When the Ca–S complex (CaAl–SN) in wurtzite AlN (charge +1, spin 1/2, about Cs symmetry, nucleus: Ca with 4 N at 2.16 to 2.47 Å and 1 S at 2.47 Å, part of the defect, 2.18 Å from the atom with the most spin) is calculated with PBEsol on HSE06 geometries (remark: the isotropic part lacks core polarization), the isotropic hyperfine coupling constant a_iso of ⁴³Ca is 4.11 MHz and the anisotropic ⁴³Ca hyperfine constant b (A∥ = a + 2b) is -9.89 MHz. When the Ca–Li complex (Ca_Hf–Li_i) in baddeleyite-type HfO2 (charge 0, spin 1/2, about C1 symmetry, nucleus: Ca with 7 O at 2.21 to 2.41 Å and 1 Li at 2.34 Å, part of the defect, 2.36 Å from the atom with the most spin) is calculated with PBEsol on HSE06 geometries (remark: this charge is never the stable one; the isotropic part lacks core polarization), the isotropic hyperfine coupling constant a_iso of ⁴³Ca is -0.76 MHz and the anisotropic ⁴³Ca hyperfine constant b (A∥ = a + 2b) is -1.43 MHz. We ran DD-PBE0 on HSE06 geometries on the Ca–N complex (CaY–NO) in cubic Y2O3 (charge -1, spin 1/2, on the Y site with 6 O at a mean 2.28 Å, about C1 symmetry, nucleus: Ca with 5 O at 2.29 to 2.41 Å and 1 N at 2.51 Å, part of the defect, 2.51 Å from the atom with the most spin) (remark: the isotropic part lacks core polarization) and found that its isotropic hyperfine coupling constant a_iso of ⁴³Ca is -11.9 MHz and its anisotropic ⁴³Ca hyperfine constant b (A∥ = a + 2b) is -3.27 MHz. We ran DD-PBE0 on HSE06 geometries on the Ca–Cl complex (CaGa–ClO) in β-Ga2O3 (charge +1, spin 1/2, on the O site with 3 Ga at a mean 1.91 Å and the Ga site with 6 O at a mean 2.00 Å, about C1 symmetry, nucleus: Ca with 5 O at 2.11 to 2.36 Å and 1 Cl at 2.55 Å, part of the defect, 2.36 Å from the atom with the most spin) (remark: the isotropic part lacks core polarization) and found that its isotropic hyperfine coupling constant a_iso of ⁴³Ca is 2.36 MHz and its anisotropic ⁴³Ca hyperfine constant b (A∥ = a + 2b) is -0.21 MHz. We ran DD-PBE0 on HSE06 geometries on the As–Ca complex (AsN–CaGa) in wurtzite GaN [P6_3mc, No. 186] (charge +2, spin 1/2, about C1 symmetry, nucleus: Ca with 6 N at 2.17 to 2.65 Å and 2 Ga at 2.55 to 2.66 Å, part of the defect, 2.76 Å from the atom with the most spin) (remark: the isotropic part lacks core polarization) and found that its isotropic hyperfine coupling constant a_iso of ⁴³Ca is -6.17 MHz and its anisotropic ⁴³Ca hyperfine constant b (A∥ = a + 2b) is 0.28 MHz. We ran HSE06 on the Ca–vacancy complex (CaAl–VO) in α-Al2O3 [R-3c, No. 167] (charge 0, spin 1/2, about C1 symmetry, nucleus: Ca with 5 O at 2.09 to 2.44 Å, part of the defect, 3.03 Å from the atom with the most spin) (remark: the isotropic part lacks core polarization) and found that its isotropic hyperfine coupling constant a_iso of ⁴³Ca is -77.8 MHz and its anisotropic ⁴³Ca hyperfine constant b (A∥ = a + 2b) is -7.29 MHz.